Computed values

| crystal | symmetry | case | functional | remark | result | lab value |
|---|---|---|---|---|---|---|
| Ga3AlPAs3 | Pmm2 | - | r²SCAN | - | volume 22.2 Å³ per atom | - |
| Rb4IrO4 | C2/m | - | r2SCANh | - | largest spin moment on one atom 1.403 μB | - |
| PtAuNi2Si2 | P3m1 | - | N12 | - | volume 13.6 Å³ per atom | - |
| NaIF6 | R-3 | - | r2SCAN0+SOC | - | theoretical band gap 6.04 eV | - |
| LiNbO3-type ZnGeO3 | R3c | - | LDA | - | theoretical band gap 1.88 eV | - |
| BaAu2Ga | R-3m | on the lattice of BaCu2Ga | MS-B86bl | - | theoretical band gap 0.00 eV | - |
| V3Cr5 | P4/mmm | - | LAK | - | density of states within about 0.2 eV of the Fermi level 0.617 states/eV per atom | - |
| ZrTi3N2S2 | P3m1 | - | GGA-PBEsol | - | volume 12.5 Å³ per atom | - |
| Gd2Si2O7 | C2/m | +1.5% biaxial strain in the (100) plane, other dimensions held | rigid-ion Morse (force field) | - | lowest optical phonon at the zone centre (negative if imaginary) 90.32 cm⁻¹ | - |
| W4GeSi7 | P4mm | - | HSE12s+SOC | - | density of states within about 0.4 eV of the Fermi level 0.077 states/eV per atom | - |
| TaCu | P-6m2 | on the lattice of TaAl | LDA | - | resistivity times mean free path, ρλ (in the basal plane) 11.14 10⁻¹⁶ Ω m²; resistivity times mean free path, ρλ (along c) 10.62 10⁻¹⁶ Ω m² | - |
| Cu2Al2SeS3 | C2 | - | HSE | - | theoretical band gap 2.86 eV | - |
| Mg2CdHgTe4 | I-4 | - | PBEsol+D3 | - | lowest optical phonon at the zone centre (negative if imaginary) 25.04 cm⁻¹ | - |
| RbSrIrH6 | F-43m | - | r²SCAN | - | formation energy -0.60 eV per atom | - |
| Sr4GeTe5 | I4/mmm | - | sX-LDA | - | theoretical band gap 1.41 eV | - |
| TaGe2 | I4/mmm | - | GGA-PBEsol | - | resistivity from phonons at 300 K (in the basal plane) 8.977 μΩ cm; resistivity from phonons at 300 K (along c) 13.14 μΩ cm; electron-phonon coupling constant λ 0.265; electrons' mean free path at 300 K 14.17 nm | TaGe2 (P6222): resistivity 70.5 μΩ cm (298 K) |
| ZrSiC2 | P3m1 | - | GGA-PBEsol | - | elastic constant C33 224.5 GPa; elastic constant C44 33.37 GPa; Poisson's ratio (Hill average) 0.355; longitudinal speed of sound in a polycrystal 7.212 km/s; transverse speed of sound in a polycrystal 3.417 km/s; elastic Debye temperature 485.0 K | - |
| La3Y3Hg3Mg2Al | Imm2 | - | HSE | - | density of states within about 0.4 eV of the Fermi level 0.691 states/eV per atom | - |
| TaCr2N | Cmmm | - | SevenNet-l3i5 (machine-learned potential) | doubtful: it relaxed to a cell whose proportions differ from the given one's by over 8% | formation energy -0.41 eV per atom | - |
| CsMgAgS2 | Cmme | -1.5% biaxial strain in the (010) plane | GGA-PBEsol | - | lowest optical phonon at the zone centre (negative if imaginary) 29.35 cm⁻¹ | - |
| Cd3HgO4 | Pm-3m | - | r2SCAN+SOC | - | theoretical band gap 0.00 eV | - |
| Cd3ZnSe2Te2 | R3m | - | r²SCAN | - | mean electron effective mass 0.09 electron masses | - |
| BaSrRhGe | R3m | - | HSE | - | volume 35.1 Å³ per atom | - |
| NiPtAl2 | I-4m2 | on the lattice of NiCuAl2 | r²SCAN | - | mean distance to the nearest neighbour 2.538 Å; mean distance from the Pt site to its 12 nearest neighbours 2.601 Å | - |